{"compound": "ZrO₂ (Pca2₁) doped with Ce at 6.25% of the cation sublattice", "system": "film constrained in plane to the (111) net of the polar phase, biaxially strained by -2%, own lowest-energy orientation, alloy modeled by one Zr₃₀Ce₂O₆₄ SQS", "method": "r²SCAN+rVV10", "effective coordination of Ce atoms": 6.8, "mean bond length at Ce sites [Å]": 2.255, "effective coordination of Zr atoms": 6.8, "mean bond length at Zr sites [Å]": 2.135, "effective coordination of O atoms": 3.4, "mean bond length at O sites [Å]": 2.139}
{"compound": "C54-titanium disilicide", "system": "Nb substituting for Ti (Nb_Ti)", "method": "PBEsol", "remark": "not checked against measurements", "trace of the relaxation volume tensor [Å^3]": 1.7, "slope of the defect formation energy versus biaxial strain in the (001) plane (tensile positive) [meV/%]": -29, "formation energy change per unit tensile strain under [100] uniaxial stress [meV/%]": -16}
{"compound": "unsupported 8-cation-layer (101) slab cleaved from ferroelectric o-Hf₀.₅Zr₀.₅O₂ (Pca21)", "system": "alternating hafnium and zirconium planes, polar direction c, 1 by 2 cell of area 74 Å² in which the positive face gains 1 OH⁻ and the negative face gains 1 H⁺", "method": "r²SCAN+rVV10", "remark": "not checked against measurements; sensitive to the arrangement of H; the k-mesh can miss a band edge", "depth of the bulk conduction band minimum below the vacuum level of the positive polar face [eV]": 1.68, "electron affinity E_vac − EC (bulk EC, surface with negative bound polarization charge) [eV]": 2.37}
{"compound": "amorphous Si₃N₄ with 4.3 NH₂ and 4.3 NH per 100 Å² of surface", "system": "reaction N-H* + RuO4 → N-RuO3(OH)*, A = 1.16 nm² per cell", "method": "r²SCAN+rVV10", "remark": "not checked against measurements; its edge-sharing tetrahedra may be unusually reactive; one patch of a glass that a learned potential made; the slab has a lower form", "reaction energy from the separated reactants to the adsorbed products [eV]": -0.33}
{"compound": "gas-phase reaction e + BOF → BO + F⁺ + 2e", "method": "B2GP-PLYP-D3(BJ)//ωB97X-D3(BJ)", "remark": "not checked against measurements", "thermodynamic threshold energy at 0 K [eV]": 24.23}
{"compound": "a single Ru adatom on Mo(110) with Cr in a quarter of its top layer", "method": "PBEsol", "remark": "the same calculation in r2SCAN+rVV10 missed its lab check on metal adatoms; the added element's arrangement is assumed", "energy of adsorption from the free atom (negative for stable adsorption) [eV]": -7.469}
{"compound": "w-indium mononitride", "system": "Ti substituting for In (Ti_In)", "method": "r2SCAN", "QTAIM charge of the Ti atom with the defect in the +1 charge state [e]": 2.06}
{"compound": "gaseous W(CH3)6", "system": "10 Pa in 100 Pa N₂", "method": "unimolecular rate theory on ωB97M(2)//PBE0-D3(BJ)", "remark": "the same calculation in ωB97M-V missed its lab check on main-group rates", "log10 of the upper-bound overall first-order rate of one-step unimolecular decomposition in s⁻¹ at 100 °C": -3.0, "log10 of the upper-bound overall first-order rate of one-step unimolecular decomposition in s⁻¹ at 200 °C": 1.8, "log10 of the upper-bound overall first-order rate of one-step unimolecular decomposition in s⁻¹ at 300 °C": 4.8, "log10 of the upper-bound overall first-order rate of one-step unimolecular decomposition in s⁻¹ at 400 °C": 6.1, "temperature at which the upper bound on the total single-step unimolecular decomposition rate constant reaches 0.01 s⁻¹ [°C]": 115}
{"compound": "AlH₃Cl* + Rh(CO)₂* → RhH(CO)₂* + AlH₂Cl* step on the (110) surface of RhAl with mixed Al/Rh termination", "method": "rev-vdW-DF2", "remark": "this method missed its lab check; the saddle has no imaginary mode on a rigid slab", "activation energy relative to the separately adsorbed reactants [eV]": 1.09}
{"compound": "reaction CH3C* → CH3* + C* on Si-terminated ZrSi2(021) (axes c < a < b)", "method": "r²SCAN+rVV10//rev-vdW-DF2", "remark": "not checked against measurements", "ΔrE for separately adsorbed species [eV]": -0.61}
{"compound": "monoclinic zirconium(IV) oxide", "space_group": "P2₁/c, monoclinic", "system": "O vacancy defect (Vac_O), charge state 0, at the O site coordinated by 4 Zr at 2.15–2.27 Å", "method": "r2SCAN", "remark": "the vacancy's electrons may be shared out unevenly", "avg. Bader charge (2 O sites, 2.6 Å from defect center) [e]": -1.38, "Bader effective charge of an individual O atom at a distance of 2.7 Å from the defect center [e]": -1.37, "Bader effective charge of an individual O atom at a distance of 2.9 Å from the defect center [e]": -1.31, "avg. Bader charge (2 O sites, 3.0 Å from defect center) [e]": -1.31, "Bader effective charge of an individual O atom at a distance of 3.3 Å from the defect center [e]": -1.30, "Bader effective charge of an individual O atom at a distance of 3.6 Å from the defect center [e]": -1.30}
{"compound": "4H-carborundum", "system": "F–O complex (Fᵢ–O_C), 4H polytype, charge 0, spin 1/2, on the quasi-cubic site of C, about Cs symmetry, nucleus: C with 4 Si at 1.87 to 1.89 Å, 4.46 Å from the atom with the most spin, mean of 2 alike", "method": "HSE06", "¹³C hyperfine tensor eigenvalue with the smallest absolute value [MHz]": 32.4, "middle principal component of the carbon-13 HFC tensor (ordered by magnitude) [MHz]": 32.5, "largest-magnitude principal value of the ¹³C hyperfine tensor [MHz]": 35.7, "core polarisation term of the ¹³C isotropic HFCC [MHz]": -0.20}
{"compound": "disilicon dinitride oxide", "space_group": "Cmc2₁, orthorhombic", "system": "As substituting for O (As_O)", "method": "DD-RSH-CAM", "minimum As–N interatomic distance in charge state +3 [Å]": 2.08, "Δr(As) from the lattice site, q = +3 [Å]": 2.03, "minimum As–N interatomic distance in charge state +2 [Å]": 2.13, "Δr(As) from the lattice site, q = +2 [Å]": 1.39, "minimum As–Si interatomic distance in charge state +1 [Å]": 2.22, "Δr(As) from the lattice site, q = +1 [Å]": 1.11}
{"compound": "the aqueous cleavage of the Ge-Si bond of GeH2(SiH3)-SiH3 (a cluster model of SiGe) by F⁻", "system": "3 further explicit waters, etchant at 1 mol/L, direct path with no adduct", "method": "LC-ωPBE-D3(BJ)/SMD//B3LYP-D4", "remark": "this method missed its lab check; ωB97M-V's barriers for Ge and SiGe are far above those from measured etch rates", "Gibbs energy of activation at 25 °C taken as the largest increase from the reactants or any preceding minimum [kJ mol⁻¹]": 187.6, "log10 of the per-bond transition state theory rate in s⁻¹ at 25 °C in 1 M etchant": -20.1}
{"compound": "gas-phase reaction Al(C2H5)Br2 → Al(C2H5)Br + Br", "method": "optB88-vdW//PBE0-D3(BJ)", "remark": "not checked against measurements", "heat of reaction, ΔH, at 298 K [kJ mol⁻¹]": 402.5}
{"compound": "a free-standing (112) film of 4 cation layers cut from tetragonal (P42/nmc) HfO2", "system": "indexed on a 3.6 × 3.6 × 5.2 Å cell, bare", "method": "r²SCAN+rVV10", "remark": "not checked against measurements; the film left that phase as it relaxed, and what it became depends on the search", "mean cation Bader charge QB in cation layer 1 from the surface, averaged over the upper and lower faces [e]": 2.59, "mean cation Bader charge QB in cation layer 2 from the surface, averaged over the upper and lower faces [e]": 2.62}